crystal  space group  case  observed  theory  remark  result
TbSBr  Pmmn  -  TbSBr (monoclinic, P21/c): density = 5.79 g/cm³ (X-ray density)  rVV10  not the ground state  lattice parameter a 4.129 Å; b 5.412 Å; length of lattice vector c 7.918 Å; ρ 5.085 g/cm3; avg. NN distance r_NN 2.781 Å
Al2Se3  R-3m  -  Al2Se3 (phase not stated): formation enthalpy = -135 kcal/mol, or -1.17 eV/atom (298 K)  PET-OMat-S+D3(BJ) (machine-learned potential)  -  formation energy per atom -0.79 eV atom⁻¹
CN2Nb2Ta  Amm2  -  -  rMS-RPBEl  doubtful: it includes the strain energy of another functional's geometry  formation energy per atom -0.77 eV atom⁻¹
AlBN2  P-4m2  at 5 GPa  -  r2SCAN meta-GGA  -  lattice parameter a 2.780 Å; length of lattice vector c 8.159 Å; ρ 3.466 g/cm3; avg. NN distance r_NN 1.703 Å; shortest Al–neighbor distance in the first coordination shell 1.819 Å; largest Al–ligand distance in the first coordination shell 1.826 Å
ordered W0.5Mo2.5Al  P-4m2  -  -  r2SCAN meta-GGA  -  basal-plane ρ_e-ph at 300 K 22.00 μΩ·cm; ρ_c (phonon-limited, 300 K) 24.92 μΩ·cm; total EPC strength λ 0.359; mean free path l_e of conduction electrons at 300 K 6.514 nm
CuInTe2  R3m  -  -  DFT (PBEsol)  -  N(E) within ~0.2 eV of E_F 0.135 states/eV per atom; relative total energy (I-42d phase taken as zero) 43.56 meV atom⁻¹
Ga6NPSb4  Pmm2  -  -  SOGGA  -  formation energy per atom -0.06 eV atom⁻¹
VWIrAu  Pmmm  -  -  HSE12  -  lowest zone-center optical phonon frequency (negative if imaginary) 70.82 cm^-1